Compound  Space group  Case  Theory  Remark  Result
Ti-In compound Ti₄In  -  (010) slab, ~8 Å slab cut parallel to the {001} planes of the tetragonal parent structure  WC  doubtful: the cells may be in different spin or electronic states, so their differences needn't come from the stated change  N(E) within ~0.2 eV of E_F 1.788 states/eV per atom
calcium bismuth antimonide Ca₂BiSb₂  C2/m  -  r2SCAN  -  N(E) within ~0.4 eV of E_F 0.393 states/eV per atom
MgPtPdAu  Pmmm  -  HISS  -  N(E) within ~0.4 eV of E_F 0.337 states/eV per atom
Sc-Ru-Ag compound Sc₃RuAg₂  P4/mmm  (110) surface plane, 4.6 Å thick  r2SCAN  -  mean nearest-neighbour (NN) spacing 2.689 Å; film thickness (nucleus to nucleus) 2.329 Å; shortest interatomic contact 2.584 Å
vanadium tungsten cobalt germanide VWCo₂Ge₂  Pmn2₁  -  r2SCAN+rVV10  -  formation energy per atom -0.11 eV per atom
CuF₂O₃W  P2₁/m  -  r2SCAN  -  calculated widest band gap in the vicinity of the Fermi level 1.741 eV; calculated E_LUMO − E_HOMO 1.741 eV
iron telluride Fe₂Te  P-3m1  -  HSE06+D3(BJ)  doubtful: it includes the strain energy of another functional's geometry  formation energy per atom -0.06 eV per atom
Pd3AgS4  P42/m  Se substituting for S, 1 in 16  HSE06  doubtful: it includes the strain energy of another functional's geometry  energy of substitution 0.05 eV
barium nickel fluoride BaNiF₄  Cmc2₁  (010) surface plane, 14.4 Å thick  r2SCAN  doubtful: two programs disagree under PBEsol  calculated energy gap 2.47 eV
Fe-Rh-Sn compound FeRh₂Sn  I4/mmm  neutral iron-on-tin antisite, 32-site supercell  r2SCAN  -  average outward breathing displacement of the defect's nearest neighbours -0.059 Å; maximum atomic displacement in the host lattice 0.067 Å
K3InCl6  R-3  neutral Cu interstitial, 30-atom cell  r2SCAN  -  maximum atomic displacement in the host lattice 1.274 Å
La2Rh3ZnSi4  P-4m2  -  optB88-vdW  -  N(E) within ~0.4 eV of E_F 0.626 states/eV per atom
Sr2Ag2ZrSe5  C2/m  -  SevenNet-0+D3(BJ) (machine-learned potential)  -  arithmetic mean of the Voigt and Reuss shear moduli 18.19 GPa; VRH-averaged elastic modulus E 48.96 GPa; highest Γ-point phonon frequency of the simulation cell 191.0 1/cm; Poisson's ratio (Voigt–Reuss–Hill average) 0.346; longitudinal wave velocity of the polycrystalline aggregate 3.616 km s⁻¹; shear sound speed (polycrystalline) 1.756 km s⁻¹
Y-Zn-Al compound Y₄Zn₃Al  R-3m  (10-10) surface plane, 4.3 Å thick  PBEsol  -  N(E) within ~0.2 eV of E_F 1.059 states/eV per atom
W4NiIr5Co6  Cmc21  far pair  PBEsol  -  N(E) within ~0.4 eV of E_F 0.767 states/eV per atom; spin polarization P close to the Fermi level -2.98 %; net spin magnetisation per cell 5.21 μ_B; maximum local spin moment 0.641 μ_B; defect–defect interaction energy (negative if attractive) 0.006 eV
CdZn4SeTe4  Imm2  (100) surface, 4.3 Å film  r2SCAN  -  VBM depth below vacuum 5.70 eV
Nb-Al-Co compound NbAl₂Co  Fmmm  -  PBEsol  -  magnetic moment per atom 0.18 Bohr magnetons per atom
cubic antiperovskite Ca₃GeO  Pm-3m  niobium replacing calcium, 1 out of 21  r2SCAN  -  calculated E_LUMO − E_HOMO 0.168 eV
Co-Cu compound CoCu  R-3m  -  PBEsol  without LO-TO splitting  highest phonon wavenumber at q = 0 (without LO–TO splitting) 312 1/cm
Hf-Zr-Ag compound HfZrAg  P4/mmm  (110) surface plane, 6.8 Å thick  LDA  doubtful: it includes the strain energy of another functional's geometry  surface formation energy 2.20 J m-2
hexagonal InGaO3  P63/mmc  Mo substituting for Ga, 1 in 6  r2SCAN  -  lattice parameter along the a axis 3.349 Å; unit-cell edge length c 12.12 Å; ⟨d⟩ from the doped site to its 5 NNs 2.036 Å; relative variation of the volume per atom 2.348 %
zirconium titanium nitride Zr₂TiN  P6₃/mmc  -  LDA  doubtful: it includes the strain energy of another functional's geometry  formation energy per atom -1.03 eV per atom
MoSeTe₃W  Pmn2₁  -  rVV10  -  formation energy per atom -0.18 eV per atom
Mg₄S₁₀SeTe  P-1  -  PBEsol  -  volume per atom 20.7 Å³ per atom
Y6Rh5Ga  Immm  (001) surface, 14.5 Å film  PBEsol  doubtful  N(E) within ~0.2 eV of E_F 0.692 states/eV per atom
Y2OsNiSi4  Pm  -  HSE06  -  calculated energy gap 0.00 eV
Sc4Ir2In  R-3m  neutral In vacancy, 49-atom cell  HISS  -  N(E) within ~0.4 eV of E_F 0.474 states/eV per atom
Ge₃Ni₂O₈(110) slab  C2/m  14.6 Å thick  r2SCAN  -  VBM depth below vacuum 6.60 eV
rubidium manganese mercury chloride Rb₂MnHgCl₆  R-3  (11-20) surface plane, 10.9 Å thick  r2SCAN  not the ground state  magnetic moment per atom 0.50 Bohr magnetons per atom
ZnIn2SnO6  R3  Bi substituting for Sn, 1 in 7  PBEsol  -  energy of substitution 2.54 eV
strontium tin oxide Sr₃Sn₂O₇  Cmcm  barium replacing strontium (5-fold site), 1 out of 12  HSE06  -  calculated widest band gap in the vicinity of the Fermi level 3.999 eV; calculated E_LUMO − E_HOMO 3.999 eV
Ge₅SSe₃Te(11-20) slab  R3m  4.0 Å thick  PET-OMat-S (machine-learned potential)  -  surface formation energy 0.16 J m-2